Calculated properties

[r²SCAN] huntite-type YGa3(BO3)4, at 600 K: wavenumber below which vibrational modes carry 50% of the heat current = 103 1/cm, wavenumber below which vibrational modes carry 90% of the heat current = 297 1/cm
[r²SCAN] SrDy2O4 [Pnma, orthorhombic], at 300 K: wavenumber below which vibrational modes carry 50% of the heat current = 59 1/cm, wavenumber below which vibrational modes carry 90% of the heat current = 144 1/cm
[r2SCAN+rVV10] TeO2 [C2/c, monoclinic], at 300 K: wavenumber below which vibrational modes carry 50% of the heat current = 59 1/cm, wavenumber below which vibrational modes carry 90% of the heat current = 274 1/cm
[r²SCAN] Y3InO6 [R-3, rhombohedral], at 600 K: wavenumber below which vibrational modes carry 50% of the heat current = 63 1/cm, wavenumber below which vibrational modes carry 90% of the heat current = 165 1/cm
[r2SCAN+U] CoPdF6 [R-3, rhombohedral], at 600 K: wavenumber below which vibrational modes carry 50% of the heat current = 67 1/cm, wavenumber below which vibrational modes carry 90% of the heat current = 160 1/cm
[r²SCAN] TlTi2(PO4)3 [R-3c], at 300 K: wavenumber below which vibrational modes carry 50% of the heat current = 147 1/cm, wavenumber below which vibrational modes carry 90% of the heat current = 382 1/cm
[r²SCAN] Li4SeO5 [C2/c, monoclinic], at 300 K: wavenumber below which vibrational modes carry 50% of the heat current = 76 1/cm, wavenumber below which vibrational modes carry 90% of the heat current = 145 1/cm
[r²SCAN] tetragonal PbTiO3, at 600 K: wavenumber below which vibrational modes carry 50% of the heat current = 58 1/cm, wavenumber below which vibrational modes carry 90% of the heat current = 441 1/cm